gaseous CuMe by PBE0-D3(BJ) => d(Cu-C), centre to ligand 1.876 Å, IAO atomic charge at the Cu center 0.33 e, Bader charge of the central Cu atom 0.24 e
gas-phase ligand exchange Cu(Me-amd) + Al(CH3)3 → Cu(CH3) + Al(Me-amd)(CH3)2, Me-amd: N,N'-dimethylacetamidinate by ωB97X-D3(BJ) => distance between the newly bonded Cu and C atoms in the first product 1.91 Å, Mayer bond order (MBO) of the newly formed Cu–C bond in the first product 1.11, Hirshfeld partial charge on the Cu atom of the first product 0.27 e, new Al–N bond length in the second product 1.94 Å, Mayer bond order of the new Al-N bond in the second product 1.28, charge on the aluminum centre in the second product by Hirshfeld partitioning 0.49 e